r²SCAN run on Hf3ZrO8 (P-1) finished: magnetization M = 0.00 μB per atom
r²SCAN run on orthorhombic BaLaSiO3N (Pnma) finished: magnetization M = 0.00 μB per atom
r²SCAN run on trigonal Ta7Hg2C6 (P-3m1) finished: magnetization M = 0.00 μB per atom
r²SCAN run on orthorhombic NbVB2 (Cmcm) finished: magnetization M = 0.00 μB per atom
r²SCAN run on orthorhombic LaIr2B2 (Fddd) finished: magnetization M = 0.00 μB per atom
r²SCAN+rVV10 run on rhombohedral MgAl2MoTe2S4 (R3m) finished: magnetization M = 0.00 μB per atom
r²SCAN run on hexagonal Zr7MoB16 (P6/mmm) finished: magnetization M = 0.00 μB per atom
vdW-DF-cx run on rhombohedral Lu2Sc2O4(OH)2Se (R-3m) finished: magnetization M = 0.00 μB per atom
r²SCAN run on B-type dysprosia (remark: 4f moments left out) finished: magnetization M = 0.00 μB per atom
r²SCAN run on monoclinic NbO(AsO4) (Cc) finished: magnetization M = 0.00 μB per atom
r²SCAN run on tetragonal ThGeTe (I4/mmm) finished: magnetization M = 0.00 μB per atom
HSE06+D3 run on Tl2CaS4 (R-3m) finished: magnetization M = 0.00 μB per atom
optB86b-vdW run on orthorhombic BSCl (Pnma) finished: magnetization M = 0.00 μB per atom
rev-vdW-DF2 run on N-Nb2O5 (C2/m) finished: magnetization M = 0.00 μB per atom
r²SCAN run on Hf5Pb2C3 (I4/mmm) finished: magnetization M = 0.00 μB per atom
r²SCAN run on trigonal SrCu2GeS4 (P3121) finished: magnetization M = 0.00 μB per atom